DFT results

Task: estimate the r2SCAN+U result for NiFeO(AsO4) (P-1, no. 2).
Answer: D_calc 5.12 g/cm^3 and decomposition energy ΔEd (compound minus competing phases) -12 meV per atom

Task: estimate the r2SCAN+rVV10 result for YO(OH) (P63mc).
Answer: magnetization M 0.00 μ_B/atom

Q: What does DFT (r2SCAN) give for NiSeS (P2/m, no. 10)?
A: The decomposition energy ΔEd (compound minus competing phases) is 43 meV per atom.

Q: What does hybrid DFT (HSE06) give for Na2HfSe3 (C2/m, no. 12)?
A: The calculated Eg (direct) is 2.61 eV, the D_calc is 5.35 g/cm^3 and the decomposition energy ΔEd (compound minus competing phases) is -109 meV per atom.

Task: estimate the r2SCAN+U result for GaCrWO6 (P-42_1m, no. 113) (remark: the magnetic order is undecided).
Answer: maximum local magnetic moment 2.42 μB, spontaneous magnetization 0.37 T and min(E_non-FM) − EFM 0.0 meV per magnetic atom

Task: estimate the DFT-PBE result for CsFe2S2 (I4/mmm, no. 139).
Answer: D_calc 5.29 g/cm^3, decomposition energy ΔEd (compound minus competing phases) 47 meV per atom, cohesive energy of the solid 4.01 eV/atom and DOS at the Fermi level 0.35 per eV per atom

Q: What does r2SCAN+D4 give for GaTeCl (Pnnm, no. 58)?
A: The D_calc is 4.44 g/cm^3.
Experiment gives GaTeCl (phase not stated) a density of 4.17 g/cm³.

Q: What does DFT (r2SCAN) give for KCr3S5 (C2/m, no. 12) (remark: the magnetic order is undecided)?
A: The maximum local magnetic moment is 2.81 μB, the spontaneous magnetization is 0.20 T and the min(E_non-FM) − EFM is 0.0 meV per magnetic atom.

Q: What does r2SCAN+U, with Eu²⁺ and U = 5 eV give for Eu2HF3 (Pn-3m, no. 224)?
A: The bottom of the unoccupied 4f states (r2SCAN+U) is 11.9 eV and the energy position of the topmost occupied 4f state from r²SCAN+U is 1.2 eV.

Q: What does DFT-PBE give for KSmTe2 (R-3m, no. 166)?
A: The D_calc is 4.94 g/cm^3 and the decomposition energy ΔEd (compound minus competing phases) is -127 meV per atom.

Task: estimate the rev-vdW-DF2 result for ZrTiBr (P-3m1, no. 164).
Answer: mean atomic volume 21.7 Å³ per atom

Task: estimate the r2SCAN+rVV10 result for TaVBr6 (P-31m).
Answer: mean atomic volume 28.4 Å³ per atom

Task: estimate the DFT (r2SCAN) result for Na3Fe2O6 (C2, no. 5).
Answer: ΔHf -1.57 eV/atom

Task: estimate the r2SCAN+rVV10 result for CsAg3Te2 (C2/m, no. 12).
Answer: ΔHf -0.48 eV/atom

Task: estimate the an optimally tuned hybrid result for ideal β-cristobalite BeF2.
Answer: calculated E_gap 14.45 eV

Task: estimate the r2SCAN+U result for FeSbO4 (I41/a).
Answer: mean atomic volume 11.1 Å³ per atom

Q: What does r2SCAN+U give for Li4CuFe3O8 (R-3m, no. 166)?
A: The magnetization M is 1.06 μ_B/atom.

Q: What does r2SCAN+rVV10 give for Ca4Y2Th2Te11 (P-3m1)?
A: The ΔHf is -1.66 eV/atom.

Q: What does r2SCAN+U give for Cr2VF6 (P2_1/c, no. 14)?
A: The D_calc is 3.91 g/cm^3 and the decomposition energy ΔEd (compound minus competing phases) is 31 meV per atom.

Task: estimate the DFT (r2SCAN) result for Ir2MnAl (R-3m).
Answer: mean atomic volume 13.7 Å³ per atom

Q: What does r2SCAN+rVV10 give for Hg3Mn2Se5 (I-4m2, no. 119)?
A: The magnetization M is 0.00 μ_B/atom.

Task: estimate the r2SCAN, contact part result for Co3FeO4 (I222, no. 23) (element: Fe).
Answer: Fermi-contact part of the iron hyperfine field (HFF) 20.4 T

Task: estimate the DFT-PBE result for Rb2NaCrF6 (Fm-3m, no. 225).
Answer: ΔHf -2.83 eV/atom

Task: estimate the r2SCAN+rVV10 result for Cs2PbAc2S5 (R3m).
Answer: mean atomic volume 33.0 Å³ per atom

Task: estimate the r2SCAN+rVV10 result for KIn4 (I4/mmm, no. 139).
Answer: D_calc 5.66 g/cm^3, decomposition energy ΔEd (compound minus competing phases) -56 meV per atom, cohesive energy of the solid 2.54 eV/atom and DOS at the Fermi level 0.23 per eV per atom

Q: What does DFT (r2SCAN) give for Li3MoO3F3 (R3, no. 146)?
A: The shear modulus μ is 38 GPa and the modulus of elasticity is 95 GPa.

Task: estimate the hybrid DFT (HSE06) result for RbTaO2(SeO4) (P2_1/m, no. 11).
Answer: calculated Eg (direct) 5.16 eV

Task: estimate the r2SCAN+rVV10 result for KSnCl3 (P213).
Answer: mean atomic volume 33.3 Å³ per atom

Q: What does DFT-PBEsol give for VNiP (P4/nmm, no. 129)?
A: The magnetization M is 0.00 μ_B/atom.

Task: estimate the r2SCAN+rVV10 result for LiAgF4 (I4/mcm).
Answer: ΔHf -1.88 eV/atom

Q: What does r2SCAN+rVV10 give for ordered RbI0.6Br0.2Cl0.2 (R3m, no. 160)?
A: The mean atomic volume is 43.9 Å³ per atom.

Task: estimate the r2SCAN+rVV10 result for MnWCl7 (C2/m).
Answer: spin polarisation of the current along its most favourable direction 0.0 %, maximal altermagnetic spin-splitting energy 0.00 eV and average altermagnetic (AM) splitting of opposite-spin bands 0.000 eV